DFT results

Q: What does DFT-LDA give for tetragonal strontium aluminum niobate [P4/mmm] (biaxially strained by +0.8% in the (001) plane)?
A: The length of lattice vector a is 3.920 Å, the unit cell dimension c is 7.659 Å, the ρ_calc is 5.519 g/cm³, the mean nearest-neighbour (NN) spacing is 2.060 Å, the minimum distance from Nb to its nearest neighbors is 1.934 Å and the maximum first-shell Nb–neighbour separation r_max is 1.960 Å.